First-principles data

compound	space group	case	theory	remark	result
rearranged form of fluorinated β-Ga2O3(010), with terminal F and bridging F	-	recoil ejection of F from the surface, F bonded to 2 Ga atoms of the slab and 0.31 Å lower than the highest atom, initial velocity along the outward normal, 1.37 nm² supercell, T = 0 K	r²SCAN	on a coarse k-mesh that may miss the band edges	theoretical slab E_g before the momentum kick 3.38 eV
the reaction AlCl* → Al* + Cl* on Al/Rh-terminated RhAl(110) precovered with 4.9 AlCl per nm²	-	1.01 nm² cell	harmonic transition-state theory on optB88-vdW//rev-vdW-DF2	the same calculation in rev-vdW-DF2 missed its lab check on clean surfaces' barriers; the barrier may be too high, as the path starts above the reactants' lowest state; any barrier to entering the layer is left out	log₁₀ of the reaction probability per gas-surface collision at 300 °C, without blocking by the layer 0.0
pristine (0001) facet of β-phase Si3N4	-	C atom (bonded to 3 H and C; 3.3 Å above the adsorbate-free surface's top heavy atom; one of 5 alike) of intact adsorbed SiH2(NHtBu)2, areal coverage of 0.67 per square nanometer	r2SCAN+rVV10	the surface is metastable, as it has a lower form; partly dissociated, with a bond stretched by over 18%; at best metastable, as a reacted form is lower	C–H bond length 1.09 Å; C-C bond distance 1.53 Å
diamond(111), with one H on each top C atom	-	surface C atom (bonded to 3 C, and to Zn of the adsorbate; level with the adsorbate-free surface's top heavy atom) beside the adsorbed product of the step C-H* + ZnEt2 → C-ZnEt* + C2H6, coverage 1.14 per nm²	HSE06 ΔSCF on r2SCAN+rVV10 geometries	its lab check passed, but had no case like this; the product may have lower forms	C 1s binding energy (referenced to the vacuum level of the adsorbate-free surface, calibrated to one measured line) 287.35 eV; C 1s chemical shift referenced to the substrate's own C 1s line -0.87 eV
OH on Rh(111) with 2.5 Me-amd nm⁻² preadsorbed	-	1.57 nm² cell, Me-amd: N,N'-dimethylacetamidinate	optB88-vdW//rev-vdW-DF2	the same calculation in rev-vdW-DF2 missed its lab check on clean surfaces; the clean surface's cell may differ in width	weakening of adsorption relative to the clean surface (positive if weaker) -0.08 eV
an In dangling bond (backed by two As and two O) with Si in place of the In near the interface of Al2O3 on In-terminated InAs(001)	-	1.0 Å into the InAs from interface 1, the upper cation-terminated (001) face of InAs against Al2O3	HSE	one site in one model	total spin magnetization in charge state +2 0.00 μ_B; Si–O bond length, the shortest bond of the Si atom, in charge state +2 1.678 Å; IAO charge on the silicon atom (q = +2) 1.12 e
amorphous Ta2O5 with an areal OH density of 4.7 groups/nm²	-	reaction O-Ta(NtBu)(NEt2)2* + H2O → O-Ta(NtBu)(NEt2)(OH)* + HNEt2 (co-reactant's ligand exchange; following O-H* + Ta(NtBu)(NEt2)3 → O-Ta(NtBu)(NEt2)2* + HNEt2; the grafted Ta is bonded to one O of the surface), 1.27 nm² slab cell	transition-state theory on r2SCAN+rVV10	this method missed its lab check on barriers; one patch of a glass that a learned potential made; the starting surface has a lower form	lg(k/s⁻¹), adsorbed state → TS, at 100 °C 9.5; lg(k/s⁻¹), adsorbed state → TS, at 200 °C 10.3; lg(k/s⁻¹), adsorbed state → TS, at 300 °C 10.8; lg(k/s⁻¹), adsorbed state → TS, at 400 °C 11.1
4H-carborundum	-	(P_Si–O_i) defect complex, 4H polytype, charge -1, Cs symmetry, local vibrational mode: the highest of 5, mostly of atoms other than the defect's O and P, in a phonon gap	HSE06 at r2SCAN's lattice	its lab check passed, but had no case like this	harmonic vibrational frequency 711 cm⁻¹
BN	F-43m	C on B's site next to S on N's site, charge +1, spin 1/2, about C3v symmetry, nucleus: N with 4 B at 1.54 to 1.56 Å, 3.68 Å from the atom with the most spin, mean of 3 alike	r2SCAN on HSE06 geometries	-	¹⁴N nuclear quadrupole coupling constant -0.14 MHz; net unpaired spin inside the atomic Voronoi polyhedron 0.005 electrons
bilayer of GaSe-type GaInSe2 (Se-In-Ga-Se from the bottom) on ZrSe2 in AbC CbbC stacking	-	site order bottom to top, uppercase = anion, coherently strained layers	HSE06-D3(BJ) on r2SCAN+rVV10 geometries	not checked against measurements; sensitive to the layer spacing, which this method didn't relax	energy relative to AbC AccA stacking 122.95 meV per unit cell
GaN(0001), with OH on three in four of the top Ga atoms and H2O on the rest	-	surface Ga atom (bonded to 3 N, and to 2 F of the adsorbate; 1.8 Å below the adsorbate-free surface's top heavy atom) beside reacted MoF6 (turned into F6MoO (with O from the slab, on Ga)), coverage 0.95 per nm²	r2SCAN ΔSCF on r2SCAN+rVV10 geometries	its lab check passed, but had no case like this; the slab has an unscreened polarization field; the surface is metastable, as it has a lower form; the slab's own field lowers the top's lines by roughly 0.2 eV against the substrate's; its calibration, in a metal, may not carry over; other products may be lower	Ga 2p3/2 binding energy (referenced to the vacuum level of the adsorbate-free surface, calibrated to one measured line) 1122.70 eV
gas-phase proton-transfer reaction SiH2F2 + H2 → SiH3F + HF	-	-	r2SCAN-D4//ωB97X-D3(BJ)	the same calculation in ωB97M-V missed its lab check on activation energies	H(TS) − H(separated reactants) at 298 K on the singlet (S = 0) surface 231.7 kJ mol⁻¹
rutile titanium(IV) oxide	-	Mn_Ti defect, charge 0, spin 3/2, about D2h symmetry, nucleus: Ti with 6 O at 1.92 to 2.00 Å, 3.56 Å from the atom with the most spin, mean of 4 alike	PBEsol on HSE06 geometries	hardly checked against measurements for such a metal	isotropic hyperfine parameter a for ⁴⁷Ti -0.51 MHz; ⁴⁷Ti anisotropic hyperfine coupling b (A∥ = a + 2b) -0.14 MHz
SnF4 (001)	-	reaction Sn* + 4 F* + Htfac(g) → Sn vacancy + SnF3(tfac)(g) + HF(g) (tfac = trifluoroacetylacetonate) at a top Sn atom (originally bonded to 6 F), lateral cell area of 1.65 nm²	RPBE//r2SCAN+rVV10	r2SCAN+rVV10 missed its lab check on which materials etch	overall reaction energy per removed atom 1.51 eV
bare α-Al2O3 (1-102) substrate	-	C atom (in C3H9Si; bonded to 3 H and Si; one of 3 alike) of reacted SiMe3Cl (split into C3H9Si (on O) and Cl (on Al)), areal coverage of 0.82 per square nanometer	r2SCAN ΔSCF on r2SCAN+rVV10 geometries	not checked against measurements; other products may be lower	C 1s core-level shift with respect to C bound to 3 H and Si in gaseous trimethylchlorosilane -0.60 eV; initial-state term of the C 1s BE shift, ref. C bonded to 3 H and Si in gaseous SiMe3Cl 0.41 eV; final-state contribution to the C 1s core-level shift vs. C bonded to 3 H and Si in gas-phase SiMe3Cl -1.01 eV
c-diindium trioxide	-	S_O defect, charge 0, C1 symmetry, local vibrational mode: the only one, mainly a stretch of In-S, in a phonon gap	r²SCAN	its lab check passed, but had no case like this; may lie within the host's longitudinal optical band	harmonic isotope shift for ³²S → ³⁴S at the S atom of the defect -1.8 cm⁻¹
vanadium aluminium carbide (V2AlC)	P63/mmc, No. 194	N_i defect, most stable position, N coordination: 3 Al + 2 V, N source: N2(g)	RPBE on rescaled r2SCAN geometries	not checked against measurements	E_sol (no ZPE) -0.24 eV; solution energy E_sol with r²SCAN ZPE -0.20 eV
aqueous cleavage of the Sn-O bond of Sn(OH)3-OGa(OH)2(H2O) (a cluster model of an oxide of In, Ga, Zn or Sn, such as IGZO or ITO) by HF with H3O⁺	-	via initial addition of the incoming ligand to the metal, 1 M etchant as a preformed complex, 3 added explicit waters	PBE0-D3(BJ)/SMD//B3LYP-D4	this method missed its lab check; the metal has fewer neighbors than in many solids, so may react far more easily than its film; the metal may hold too few waters; ωB97M-V's barriers on metals are below measured ones; forms with a further bridge, which can be much lower, were left out	Gibbs free energy barrier at 25 °C (largest rise from the reactants or any preceding minimum) 53.8 kJ mol⁻¹; log10 of the pseudo-first-order Eyring rate constant per bond in s⁻¹ at 25 °C and 1 mol/L preassociated etchant 3.4
Si substituting for Cu at the Σ5 (310)[001] symmetric tilt grain boundary in θ-CuAl2	-	solute coverage of 2.2 nm⁻²	LAK + Landauer transport	the same calculation in r2SCAN missed its lab check on pure metals' clean boundaries; may include another fault beside the boundary; the solute hardly binds there; the solute's site lies off the boundary plane; may not be converged	change in specific resistance relative to the clean grain boundary 0.132 fΩ m²; area-specific resistance 0.656 fΩ m²; 1 − T̄ (T̄ = mean electron transmission probability) 37.3 %; Landauer conductance per unit area 0.5690 ×10¹⁵ S/m²
cubic yttrium sesquioxide	-	Fe_Y defect, Y site in a shell of 6 O, mean radius 2.28 Å, charge states +1 and 0 with net moments of 4 μB and 5 μB respectively	r2SCAN + one-dimensional multiphonon theory with HSE06 coupling	the host also self-traps holes; from an extrapolated curve; such values missed their lab check badly, and real capture can be far faster	hole capture cross section by direct multiphonon emission at room temperature for the defect in charge state 0 8.1e-16 cm²
amorphous indium-zinc oxide (2:1 In:Zn)	-	H atom (neighbours Zn at 1.70 Å (which has 3 O), In at 2.15 Å (5 O); nearest O at 2.58 and 2.64 Å; H at 1.70 Å) at two interstitial H from a split H2 (charge 0; as one H on metal and a hydroxyl; the metals nearest to either H are Zn at 1.7 Å, In at 2.1 Å, In at 2.6 Å, In at 2.8 Å and In at 2.9 Å)	LAK on r2SCAN geometries	such values missed their lab check, which had only other elements; a learned potential made the glass	NQCC C_Q for ²H 0.034 MHz; EFG tensor asymmetry 0.58
clean (111) surface of copper	-	Co atom (bonded to 3 C and N, and to 3 Cu of the surface) of intact adsorbed Co(CO)3(NO), areal coverage of 1.14 per square nanometer	r2SCAN on r2SCAN+rVV10 geometries	-	ground-state QTAIM charge of Co 0.56 e; Bader atomic charge q(Co) in the core-hole final state, hole charge counted 0.42 e; extra electrons in the adsorbate's Bader volumes with the core hole relative to the ground state (overestimate of charge transfer) 0.90
hydroxylated monoclinic ZrO2(-111), with 4.5 bridging OH per nm²	-	C atom (in C12H29N3Ta; bonded to 3 H and C; one of 7 alike) of the adsorbed product of the step O-H* + Ta(NtBu)(NEt2)3 → O-Ta(NtBu)(NEt2)2* + HNEt2, coverage 0.75 per nm²	r2SCAN+rVV10	the product may have lower forms	C–H bond length 1.09 Å; C-C bond distance 1.53 Å; height above the topmost non-hydrogen atom of the adsorbate-free surface 3.3 Å
zinc-blende ZnS	F-43m, No. 216	S_Zn defect, charge +2, Cs symmetry, further mode above the host's phonon bands: the 3rd highest of 7 calculated, largest on an S with 4 Zn as neighbours	r²SCAN	the structure may be metastable in r2SCAN; the ground state's spin is unsure; the defect has a further local mode, which wasn't calculated	harmonic vibrational frequency 380 cm⁻¹